Calculated properties

According to r2SCAN + one-dimensional multiphonon theory with HSE06 coupling, the magnesium-silicon pair (Mg(Si)–Si(N)) in beta-trisilicon tetranitride (3-coordinate N site, mean N–Si bond length 1.74 Å, spin-only moments 0 μB (charge -1) and 1 μB (charge -2), charge -1 in a higher-lying local minimum) (remark: from an extrapolated curve; depends on where the coupling is taken; such values missed their lab check badly, and real capture can be far faster) has a direct non-radiative multiphonon capture cross-section for electrons at 300 K, defect initially in charge state -1 of 2.2e-18 cm².
According to r2SCAN + one-dimensional multiphonon theory with HSE06 coupling, the silicon-vacancy pair (Si(Al)–V(N)) in w-aluminium nitride (spin magnetic moments of 0 and 1 μB in charge states -2 and -3, respectively) (remark: one charge is never the lowest (negative U); one vibration describes it poorly; such values missed their lab check badly, and real capture can be far faster) has a direct non-radiative multiphonon capture cross-section for electrons at 300 K, defect initially in charge state -2 of 4.8e-22 cm².
At the HSE06 + one-dimensional multiphonon theory level, Ge on Si's site next to interstitial F in diamond cubic Si (Fd-3m) (net spin 1 μB at charge 0 and 0 μB at charge -1, in a metastable form at charge 0) (remark: one charge is never the lowest (negative U); the pair isn't bound at some charges; other routes probably dominate; such values missed their lab check badly, and real capture can be far faster) shows a direct non-radiative multiphonon capture cross-section for electrons at 300 K, defect initially in charge state 0 of 2.1e-24 cm², a direct non-radiative multiphonon capture cross-section for electrons at 450 K, defect initially in charge state 0 of 4.7e-23 cm², a Cn (300 K, direct multiphonon capture, defect charge q = 0 before capture) of 4.3e-17 cm³/s and a local Arrhenius activation energy of the electron-capture cross-section σn at about 300 K, trap charge 0 before capture of 0.19 eV.
According to HISS + one-dimensional multiphonon theory with HSE06 coupling, the calcium-vacancy pair (Ca(Ga)–V(Ga)) in β-gallium sesquioxide (#12) (on Ga bonded to 4 O at 1.84 Å on average and Ga bonded to 6 O at 2.00 Å on average, magnetization 1 μB per cell at charge -1 and 0 μB per cell at charge -2) (remark: one charge is never the lowest (negative U); the host also self-traps holes; from an extrapolated curve; near or past the s-wave limit, so it only shows fast capture; such values missed their lab check badly, and real capture can be far faster) has a direct non-radiative multiphonon capture cross-section for holes at 300 K, defect initially in charge state -2 of 9.9e-15 cm².
According to r2SCAN + one-dimensional multiphonon theory with HSE06 coupling, As on Al's site in α-Al2O3 (R-3c) (net spin 0 μB at charge 0 and 1 μB at charge -1) (remark: depends on where the coupling is taken; such values missed their lab check badly, and real capture can be far faster) has a direct non-radiative multiphonon capture cross-section for electrons at 300 K, defect initially in charge state 0 of 3.8e-15 cm².
According to HISS + one-dimensional multiphonon theory with HSE06 coupling, F on O's site next to Mg on Si's site in alpha-quartz SiO2 (P3221) (net spin 0 μB at charge +1 and 1 μB at charge 0) (remark: it has rearranged away from the named sites; a lower electronic state was found; one vibration describes it poorly; from an extrapolated curve; other routes probably dominate; such values missed their lab check badly, and real capture can be far faster) has a direct non-radiative multiphonon capture cross-section for electrons at 300 K, defect initially in charge state +1 of 1.1e-14 cm².
According to DD-r2SCAN + one-dimensional multiphonon theory with HSE06 coupling, a beryllium dopant on a silicon site in 3C-carborundum (spin magnetic moments of 1 and 0 μB in charge states -1 and -2, respectively) (remark: from an extrapolated curve; other routes probably dominate; such values missed their lab check badly, and real capture can be far faster) has a direct non-radiative multiphonon capture cross-section for holes at 300 K, defect initially in charge state -2 of 1.6e-15 cm².
At the DD-r2SCAN + one-dimensional multiphonon theory with HSE06 coupling level, a cobalt dopant on a germanium site in argutite (germanium(IV) oxide) (net magnetization 0 μB (q = -1), 1 μB (q = -2), metastable geometry for q = -2) (remark: a lower electronic state was found; a real capture probably passes through an excited state; such values missed their lab check badly, and real capture can be far faster) shows a direct non-radiative multiphonon capture cross-section for electrons at 300 K, defect initially in charge state -1 of 1e-16 cm².
At the HISS + one-dimensional multiphonon theory with HSE06 coupling level, the arsenic–vacancy pair (As(Ge)–V(Ge)) in alpha-germanium (spin magnetic moments of 0 and 1 μB in charge states -1 and -2, respectively) (remark: the spin is unsure; other routes probably dominate; such values missed their lab check badly, and real capture can be far faster) shows a direct non-radiative multiphonon capture cross-section for electrons at 300 K, defect initially in charge state -1 of 4e-20 cm².
At the HSE06 + one-dimensional multiphonon theory level, Al on Hf's site next to Al on Hf's site in monoclinic HfO2 (P21/c) (net spin 1 μB at charge -1 and 0 μB at charge -2, in a metastable form at charge -2) (remark: one charge is never the lowest (negative U); one vibration describes it poorly; the host also self-traps holes; from an extrapolated curve; near or past the s-wave limit, so it only shows fast capture; such values missed their lab check badly, and real capture can be far faster) shows a direct non-radiative multiphonon capture cross-section for holes at 300 K, defect initially in charge state -2 of 5.8e-12 cm², a direct non-radiative multiphonon capture cross-section for holes at 150 K, defect initially in charge state -2 of 1.2e-11 cm², a direct non-radiative multiphonon capture cross-section for holes at 450 K, defect initially in charge state -2 of 3.6e-12 cm², a hole trapping coefficient at 300 K via direct multiphonon emission, trap charge state -2 prior to capture of 3.8e-05 cm³/s and an Ea of the hole-capture cross-section σp(T) around 300 K (initial charge state q = -2) of -0.03 eV.
According to DD-r2SCAN + one-dimensional multiphonon theory with HSE06 coupling, Al on Ga's site next to a vacancy of Ga in wurtzite GaN (P63mc) (net spin 2 μB at charge -1 and 1 μB at charge -2) (remark: from an extrapolated curve; such values missed their lab check badly, and real capture can be far faster) has a direct non-radiative multiphonon capture cross-section for electrons at 300 K, defect initially in charge state -1 of 5.4e-22 cm².
At the DD-r2SCAN + one-dimensional multiphonon theory with HSE06 coupling level, sulfur on the zinc site in cubic zinc monosulfide (spin magnetic moments of 0 and 1 μB in charge states +2 and +1, respectively) (remark: the spin is unsure; a lower electronic state was found; depends on where the coupling is taken; such values missed their lab check badly, and real capture can be far faster) shows a direct non-radiative multiphonon capture cross-section for holes at 300 K, defect initially in charge state +1 of 3.4e-16 cm².